Computed values

DD-RSH-CAM run on zinc-blende GaAs (F-43m), Co on Ga's site finished: minimum Co–As interatomic distance in charge state 0 = 2.45 Å, displacement of Co from the lattice site in charge state 0 = 0.04 Å, minimum Co–As interatomic distance in charge state -1 = 2.46 Å, displacement of Co from the lattice site in charge state -1 = 0.04 Å
r2SCAN run on CuAu-ordered GaAlAs2 (P-4m2), Co on Al's site, an ordered alloy finished: minimum Co–As interatomic distance in charge state +2 = 2.27 Å, displacement of Co from the lattice site in charge state +2 = 0.07 Å, minimum Co–As interatomic distance in charge state -1 = 2.37 Å, displacement of Co from the lattice site in charge state -1 = 0.01 Å